{"compound": "CsRbLiAlH6", "space_group": "No. 156", "method": "DFT-LDA", "remark": "doubtful: it includes the strain energy of another functional's geometry", "formation energy referenced to the P-3m1 phases of Rb2LiAlH6 and Cs2LiAlH6 [meV atom⁻¹]": 3.777}